Simulation summary

clean TiN(100), reaction Ru(dmbd)(CO)3 → Ru(CO)3* + dmbd* (Ru(dmbd)(CO)3 = tricarbonyl(2,3-dimethylbutadiene)ruthenium) at a full inhibitor layer of butanethiol (bound by BuSH → C4H9S* + ½ H2; 5.6 per nm²), supercell area 1.78 nm², p<sub>gas</sub> = 10 Pa / transition-state theory on optB88-vdW//r2SCAN+rVV10 (remark: not checked against measurements; from a constrained structure, not a true saddle; its electronic state is in doubt; the inhibitors move aside, over an unknown barrier; the reference layer relaxed to a lower form; with estimated vibrations) / log10 of the rate constant of the reaction from the adsorbed state in s⁻¹ (250 °C): -50.9